Computed values

PBEsol gives Rb3AuI2 [Immm] a reciprocal of the direction-averaged inverse hole effective mass of 3.359 m_0, a Hill-averaged shear modulus GH of 5.19 GPa, a Young's modulus (Voigt–Reuss–Hill average) of 13.44 GPa, a Voigt-Reuss-Hill Poisson ratio ν_VRH of 0.295 and a polycrystalline longitudinal sound velocity of 2.050 km s⁻¹.
LAK predicts that Na3VO4 [P-43m] (remark: doubtful) has a reciprocal of the direction-averaged inverse hole effective mass of 6.807 m_0.
LDA gives RbLaSnBr6 [P312] (remark: doubtful) a reciprocal of the direction-averaged inverse hole effective mass of 3.910 m_0.
r2SCAN+D3(BJ)-ATM gives MgLaNO [Pmc21] (remark: doubtful) a reciprocal of the direction-averaged inverse hole effective mass of 1.067 m_0.